Calculated properties

formula	space group	case	method	calculated E_gap [eV]
AlTe	R-3m	-0.75% biaxial strain in the (0001) plane	HSE06+D3(BJ)	1.61